Calculated properties

Within PET-OMAD-S (machine-learned potential), antifluorite Sr2Si is found to have a G_VRH of 13.93 GPa, an aggregate Young's modulus Y (VRH) of 35.57 GPa, a stiffness matrix element C11 of 59.70 GPa, a stiffness matrix element C12 of 10.02 GPa, a stiffness matrix element C44 of 9.26 GPa and a polycrystalline Poisson's ratio ν (Hill average) of 0.277.
Within rVV10, NiPtAl2 (space group #123) (-1.6% uniaxial strain along [001]) is found to have a D(E) averaged from about 0.2 eV below to about 0.2 eV above EF of 0.419 states/eV per atom, a mean carrier speed at the Fermi energy of 6.726 10⁵ m/s, an energy difference ΔE with respect to the unstrained lattice of 0.757 meV/atom and a uniaxial stress σ (positive in tension) of -0.798 GPa.